A neutral vacancy on the selenium sublattice (site 2 of 2) in ordered PbSe0.75Te0.25 in Cmmm (32-atom cell) was studied in optB88-vdW, where its calculated widest gap near the Fermi level equals 0.245 eV and its calculated gap between filled and empty levels equals 0.245 eV.
Zn substituting for Co (11-fold site) in FeCo2Ge2 in Pmma (1 in 12) was studied in PBEsol (remark: doubtful: it relaxed to a cell whose proportions differ from the given one's by over 8%), where its density of states within about 0.4 eV of the Fermi level equals 0.812 states/eV per atom, its spin polarisation near the Fermi level equals -30.38 %, its net spin moment of the cell equals 14.41 μB and its largest spin moment on one atom equals 2.230 μB.